{"compound": "AuBiF6", "space_group": "Immm", "method": "GGA-PBEsol", "computed VBM–CBM gap [eV]": 0.00}
{"compound": "HfNbO8Ta2", "space_group": "Pmmm", "method": "GGA-PBEsol", "electronic DOS in a window of about ±0.4 eV centered on the Fermi energy [states/eV per atom]": 0.423}
{"compound": "AgAu6", "space_group": "P4/mmm", "system": "Ni on the Au site (12-fold site), site fraction 1/24", "method": "HSEsol", "electronic DOS in a window of about ±0.4 eV centered on the Fermi energy [states/eV per atom]": 0.255}
{"compound": "Y6Rh5Cu", "space_group": "Cmmm", "system": "(010) surface, 21.5 Å film", "method": "HSE", "work function [eV]": 3.42}